Simulation summary

Formula  Space group  System  Theory  Remark  Result
SrSiO2(OH)2  Fdd2  -  a search for surface states (r²SCAN)  a learned potential puts a cut that couldn't be used 0.06 J/m² lower  calculated energy range of the band gap covered by surface states 0.65 eV; calculated in-gap extent of occupied surface states above the bulk VBM 0.33 eV; calculated in-gap extent of unoccupied surface states below the bulk CBM 0.31 eV
BeSiN2  P-4m2  -  a search for surface states (r²SCAN)  may differ on a face or cut of like energy  calculated energy range of the band gap covered by surface states 0.83 eV; calculated in-gap extent of occupied surface states above the bulk VBM 0.63 eV; calculated in-gap extent of unoccupied surface states below the bulk CBM 0.19 eV
AgMgBeAlTe4  Pc  face: (1 0 0)  a search for surface states (r²SCAN+rVV10)  may differ on a face or cut of like energy  calculated energy range of the band gap covered by surface states 0.24 eV; calculated in-gap extent of occupied surface states above the bulk VBM 0.00 eV; calculated in-gap extent of unoccupied surface states below the bulk CBM 0.24 eV
Mg6SbAsN2  Pmma  face: (0 0 1), atoms: as cut  a search for surface states (r²SCAN+rVV10)  -  calculated energy range of the band gap covered by surface states 1.56 eV
TmAgS2  Pnma  -  a search for surface states (r²SCAN)  may differ on a face or cut of like energy; 4f levels left out  calculated energy range of the band gap covered by surface states 0.00 eV; calculated in-gap extent of occupied surface states above the bulk VBM 0.00 eV; calculated in-gap extent of unoccupied surface states below the bulk CBM 0.00 eV
Mg2CdZnTe4  I-4  -  a search for surface states (r²SCAN)  may differ on a face or cut of like energy  calculated energy range of the band gap covered by surface states 0.01 eV; calculated in-gap extent of occupied surface states above the bulk VBM 0.01 eV; calculated in-gap extent of unoccupied surface states below the bulk CBM 0.00 eV
Mg3Be4Te7  P2_1  -  a search for surface states (r²SCAN+rVV10)  may differ on a face or cut of like energy  calculated energy range of the band gap covered by surface states 0.14 eV; calculated in-gap extent of occupied surface states above the bulk VBM 0.00 eV; calculated in-gap extent of unoccupied surface states below the bulk CBM 0.14 eV
Mg5Zn2O7  Pmmn  face: (1 0 7)  a search for surface states (r²SCAN)  -  calculated energy range of the band gap covered by surface states 0.43 eV; calculated in-gap extent of occupied surface states above the bulk VBM 0.07 eV; calculated in-gap extent of unoccupied surface states below the bulk CBM 0.36 eV
CuAlTeS  Cc  face: (1 1 0)  a search for surface states (r²SCAN)  -  calculated energy range of the band gap covered by surface states 0.23 eV; calculated in-gap extent of occupied surface states above the bulk VBM 0.00 eV; calculated in-gap extent of unoccupied surface states below the bulk CBM 0.23 eV
BeSi4O9  C2  -  a search for surface states (r²SCAN)  may differ on a face or cut of like energy  calculated energy range of the band gap covered by surface states 0.61 eV; calculated in-gap extent of occupied surface states above the bulk VBM 0.25 eV; calculated in-gap extent of unoccupied surface states below the bulk CBM 0.36 eV
AuScO2  R-3m  -  a search for surface states (r²SCAN)  -  calculated energy range of the band gap covered by surface states 0.01 eV; calculated in-gap extent of occupied surface states above the bulk VBM 0.01 eV; calculated in-gap extent of unoccupied surface states below the bulk CBM 0.00 eV
PoO(TeO3)  Pca21  -  a search for surface states (r²SCAN+rVV10)  may differ on a face or cut of like energy; a learned potential puts a cut that couldn't be used 0.27 J/m² lower  calculated energy range of the band gap covered by surface states 0.08 eV; calculated in-gap extent of occupied surface states above the bulk VBM 0.08 eV; calculated in-gap extent of unoccupied surface states below the bulk CBM 0.00 eV
SrGeO2(OH)2  Fdd2  -  a search for surface states (r²SCAN)  may differ on a face or cut of like energy  calculated energy range of the band gap covered by surface states 0.35 eV; calculated in-gap extent of occupied surface states above the bulk VBM 0.35 eV; calculated in-gap extent of unoccupied surface states below the bulk CBM 0.00 eV
Y2GeO5  C2/c  -  a search for surface states (r²SCAN)  may differ on a face or cut of like energy  calculated energy range of the band gap covered by surface states 0.42 eV; calculated in-gap extent of occupied surface states above the bulk VBM 0.26 eV; calculated in-gap extent of unoccupied surface states below the bulk CBM 0.16 eV
thortveitite-type In2Si2O7  -  face: (1 1 0), atoms: as cut  a search for surface states (r²SCAN)  -  calculated energy range of the band gap covered by surface states 1.24 eV; calculated in-gap extent of occupied surface states above the bulk VBM 0.31 eV; calculated in-gap extent of unoccupied surface states below the bulk CBM 0.93 eV
Mg4B6O13  I-43m  -  a search for surface states (r²SCAN)  -  calculated energy range of the band gap covered by surface states 0.33 eV; calculated in-gap extent of occupied surface states above the bulk VBM 0.30 eV; calculated in-gap extent of unoccupied surface states below the bulk CBM 0.03 eV